First-principles data

- the reaction cyclo[CCHCHCHCHCH]* → cyclo[CCCHCHCHCH]* + H* on Rh(211): optB88-vdW//rev-vdW-DF2 (remark: the same calculation in rev-vdW-DF2 missed its lab check) barrier height from the adsorbed reactant to the transition state 0.81 eV
- gas-phase reaction Zn(CH<sub>3</sub>)<sub>2</sub> + N<sub>2</sub>H<sub>4</sub> → Zn(NH<sub>2</sub>NH)(CH<sub>3</sub>) + CH<sub>4</sub>: r2SCAN-D4//ωB97X-D3(BJ) (remark: the same calculation in ωB97M-V missed its lab check on activation energies) enthalpy barrier at 298 K with respect to the free reactants on the singlet potential energy surface 84.6 kJ mol⁻¹
- reaction of the OH⁻ anion with ZrF<sub>3</sub>–OZr(OH)<sub>3</sub> (model compound for ZrO<sub>2</sub>) that cleaves the Zr–O linkage in water, hydrolysis reaction, 3 additional explicit waters, etchant concentration 1 mol/L: ωB97M-V/C-PCM//B3LYP-D4 (remark: this method missed its lab check; the change with temperature is unreliable; the metal has fewer neighbors than in many solids, so may react far more easily than its film; the metal may hold too few waters; ωB97M-V's barriers on metals are below measured ones; forms with a further bridge, which can be much lower, were left out) log₁₀(k<sub>TST</sub>/s⁻¹) per bond (80 °C, [etchant] = 1 M) 2.1
- gaseous PhCOOH, name: benzoic acid: B2GP-PLYP-D3(BJ)//ωB97X-D3(BJ) vertical IE 9.62 eV, adiabatic ionisation energy 9.37 eV, AEA 0.06 eV
- polar Pca2₁ HfO<sub>2</sub> containing Ca on 3.12% of cation sites together with compensating O-site vacancies on 1.56% of O sites, film orientation (111), biaxial strain +3%, alloy model: one Hf<sub>31</sub>CaO<sub>63</sub> SQS, domain state: single, tensor axes: 1 = long axis, 3 = P direction from the fluorite reference: PBEsol (remark: not checked against measurements; functionals disagree widely) piezoelectric modulus d<sub>33</sub>,f of a laterally clamped film along the surface normal 4.08 pm/V
- reaction MoO<sub>2</sub>H(g) → Mo(O)H(g) + O(g): CCSD(T)//ωB97X-D3(BJ) (remark: not checked against measurements; some of this molecule's thresholds have a large triples correction) ΔE<sub>diss</sub>(0 K) 6.57 eV
- TaRh<sub>2</sub> [#62], geometry optimized at the r²SCAN level, axis convention b < a < c: r2SCAN + Boltzmann transport with a constant mean free path (remark: this method missed its lab check) apparent carrier density 1/(e·abs(⟨R<sub>H</sub>⟩)) at 295 K 0.840 ×10²² cm⁻³, ratio of Hall mobility to mean free path (in nm) at 295 K 3.16 cm²/(V s)
- single Cu impurity in porous organosilicate glass (SiCOH) with methyl groups numbering two-thirds of the Si atoms, energetically preferred site of each cell, arithmetic mean over cells: HSE06 on r2SCAN geometries (remark: not checked against measurements; the glass is a bond-switching model) trap level E<sub>t</sub> − E<sub>v</sub> (+1/+2) 0.40 eV, trap level E<sub>t</sub> − E<sub>v</sub> (-1/+1) 4.89 eV
- gas-phase reaction YCl2(NiPr2) → YCl2 + NiPr2: ωB97M(2)//PBE0-D3(BJ) (remark: not checked against measurements) bond strength as the dissociation enthalpy at T = 298 K 380.2 kJ mol⁻¹
- decomposition of surface-bound CH<sub>3</sub>C(CH)CH<sub>3</sub> to surface-bound CH<sub>3</sub>C(C)CH<sub>3</sub> and hydrogen adatom on Mo(110): optB88-vdW//rev-vdW-DF2 (remark: not checked against measurements) energy change of the surface reaction, each species adsorbed on its own -0.46 eV
- B substituting for one Ti atom at a depth of 1.3 Å in Al-terminated Al<sub>3</sub>Ti(110), B displaced from the lattice site after relaxation: r2SCAN+rVV10 on rescaled rev-vdW-DF2 geometries (remark: the same calculation in rev-vdW-DF2 missed its lab check on pure metals; metastable, as a structure with a displaced host atom lies lower) E<sub>subst</sub> for B replacing Ti, with μ(B) = E(BH<sub>3</sub>, gas) − (3/2)E(H<sub>2</sub>, gas) and μ(Ti) = E(solid Ti) per atom 2.59 eV, energy of segregation from the corresponding site 4.0 Å deep to this site (negative if favorable) 0.08 eV
- gas-phase ion-pair formation e⁻ + TiMeF2 → TiMeF⁺ + F⁻ + e⁻: ωB97M-V//ωB97X-D3(BJ) (remark: not checked against measurements) minimum energy thermochemically required for the reaction at 0 K 10.26 eV
- a single Ru adatom at a B step (with a triangular microfacet), with W in every third site of its edge, of Ru(0001): transition-state theory on PBEsol (remark: the same calculation in r2SCAN+rVV10 missed its lab check on barriers; the added element's arrangement is assumed) k<sub>edge</sub> per path for hopping along the step foot (T = 25 °C) 0.35 s⁻¹, k<sub>edge</sub> per path for hopping along the step foot (T = 100 °C) 120 s⁻¹, k<sub>edge</sub> per path for hopping along the step foot (T = 250 °C) 100000 s⁻¹, k<sub>edge</sub> per path for hopping along the step foot (T = 400 °C) 4.1e+06 s⁻¹
- a-InGaZnO<sub>4</sub> at a low density of 5.24 g/cm³, Ga atom (neighbours O at 1.80, 1.81, 1.87 and 1.91 Å; nearest metal Zn at 2.81 Å; 4.84 Å from the defect) at an O vacancy holding one H (charge 0; as H on metal; the missing O was bonded to 1 In, 1 Ga and 1 Zn; nearest metals Zn at 2.1 Å, Ga at 2.2 Å, In at 2.3 Å, Zn at 2.8 Å and In at 3.0 Å): r2SCAN (remark: a learned potential made the glass; this form is never the stable one in HSE06) s-channel spin population in the atom's projector augmented-wave sphere 0.003 electrons, p-projected spin density integrated over the atomic PAW sphere 0.004 electrons, n<sub>d</sub>↑ − n<sub>d</sub>↓ in the atom's PAW sphere 0.001 electrons
- A-lanthanum oxide, nitrogen substituting for oxygen paired with nitrogen substituting for oxygen, lowest-energy configuration for each charge state: r2SCAN (remark: the supercell may bias an open shell's anisotropy; not checked against measurements) ∂E^f/∂ε<sub>biax</sub>, (001) plane, tensile ε > 0, q = +2, E<sub>F</sub> = VBM -51 meV/%, strain sensitivity of the defect formation energy under [100] uniaxial tensile stress, signed minimum over orientations (q = +2, Fermi level at VBM) -27 meV/%, max. dE_f/dε over orientations (uniaxial stress ∥ [100], tensile ε > 0, q = +2, E<sub>F</sub> = E<sub>VBM</sub>) 0 meV/%
- otherwise H-covered Si(110), reaction Ge2H6(g) → GeH3* + GeH3* (dissociative adsorption) at two top atoms that surface each other across a trough (bare Si and bare Si), 1.25 nm² cell: HSE06-D3(BJ)//r2SCAN+rVV10 (remark: not checked against measurements) ΔE<sub>ads</sub> before reaction (negative if bound) -0.53 eV, ΔE<sub>rxn</sub> from the separated reactants to the product -2.61 eV
- the gas-phase ion-pair formation e⁻ + TiOF → TiF⁺ + O⁻ + e⁻: ωB97M-V//ωB97X-D3(BJ) (remark: not checked against measurements; unsure, as CCSD(T) disagrees) minimum energy thermochemically required for the reaction at 0 K 12.06 eV
- delta′-Ti2N [I41/amd], r2SCAN structure: PBEsol areal ballistic conductance for transport normal to the (001) plane 0.325 ×10¹⁵ S/m², areal ballistic conductance for transport normal to the (100) plane 0.422 ×10¹⁵ S/m², areal ballistic conductance for transport normal to the (110) plane 0.456 ×10¹⁵ S/m², areal ballistic conductance for transport normal to the (101) plane 0.415 ×10¹⁵ S/m², areal ballistic conductance for transport normal to the (111) plane 0.444 ×10¹⁵ S/m²
- Σ17 (410)[001] symmetric tilt grain boundary in fluorite NiSi2: RPBE (remark: not checked against measurements; a lower structure may exist) grain boundary formation energy 0.923 J m⁻²
- H<sub>2</sub>_ad on the Si termination of tetragonal MoSi<sub>2</sub>(112) already bearing H adatoms at an areal density of 9.7 nm⁻², in-plane cell area 1.24 nm²: r2SCAN+rVV10//rev-vdW-DF2 (remark: the same calculation in rev-vdW-DF2 missed its lab check on clean surfaces) E<sub>ads</sub> (negative if bound) -0.07 eV, adsorption energy relative to that on the clean surface (positive = destabilized) -0.02 eV
- (CH<sub>3</sub>)<sub>3</sub>CN-covered Al-terminated Al<sub>3</sub>Ta(110), in-plane cell area 1.86 nm²: rev-vdW-DF2 work function for an areal density of 0.5 adsorbates per nm² 3.79 eV, average Bader charge per adsorbate at a coverage of 0.5 nm⁻² -1.56 e, work function for an areal density of 1.1 adsorbates per nm² 3.60 eV, average Bader charge per adsorbate at a coverage of 1.1 nm⁻² -1.56 e, work function for an areal density of 1.6 adsorbates per nm² 3.44 eV, work function for an areal density of 2.2 adsorbates per nm² 3.26 eV
- adsorbed Zr atom on Al/Zr-terminated ZrAl(001) (CrB type), unreconstructed: r2SCAN (remark: not checked against measurements; its lowest form is Zr on Al's site plus Al adatom; may include the magnetism of the slab's underside; uses lower magnetic states in which it wasn't relaxed; this ideal face wouldn't be stable in equilibrium) Vineyard pre-exponential factor of the jump rate along [100] 130 THz, magnitude of the imaginary mode frequency at the saddle point for the hop along [100] 2.9 THz
- (001)-oriented Si with an otherwise Cl-saturated 2×1 surface reconstruction, reaction Br* + H* → HBr(g) (recombinative desorption) at the two atoms of one dimer (Ge-Br and Ge-H), in-plane supercell area of 2.36 nm²: RPBE//r2SCAN+rVV10 (remark: not checked against measurements) reaction energy ΔE with the products at infinite separation 1.48 eV, reaction energy (to the adsorbed products, before desorption) 1.35 eV, ΔE<sub>des</sub> (gaseous product) 0.13 eV
- CH<sub>2</sub>CHCHCH* on Si-terminated C54-TiSi<sub>2</sub>(111): optB88-vdW//rev-vdW-DF2 (remark: the same calculation in rev-vdW-DF2 missed its lab check; the surface itself rearranges) ΔE<sub>f</sub> [CH<sub>4</sub>(g)/H<sub>2</sub>(g) reference] 3.82 eV